DFT results

When the (11-20) Si2CGe surface [P3m1] (t_film = 5.1 Å) is calculated with DFT-PBEsol, the mean distance to the nearest neighbour is 1.989 Å, the distance between the film's outermost nuclei is 4.587 Å and the shortest distance between two atoms is 1.794 Å.